DFT results

With PET-MAD-S 1.6 (machine-learned potential), we obtain for Cd6S4SeTe (P3m1) a modulus of rigidity (Hill average) of 15.37 GPa, a polycrystalline Young's modulus (Hill) of 42.06 GPa, a second-order elastic constant C11 of 75.12 GPa, a second-order elastic constant C12 of 45.74 GPa, a second-order elastic constant C13 of 38.39 GPa and a second-order elastic constant C33 of 84.69 GPa. With optB88-vdW, we obtain for B4N3P (Cm) (remark: doubtful: it includes the strain energy of another functional's geometry) a formation energy from the elements of -0.7 eV atom⁻¹. Measurements on unstrained Al2O3 (phase not stated) find a band gap of 8.7 eV (approximate value). Calculations on Al2O3 (R3m) (+2.4% uniaxial strain along [0001]) with GW (G₀W₀@PBEsol) yield a computed VBM–CBM gap of 6.6 eV. Calculations on Ru5Rh (Pmm2) (+3% strain applied along the [100] axis) with PET-OMAD-S (machine-learned potential) yield an atomic volume of 14 A^3/atom.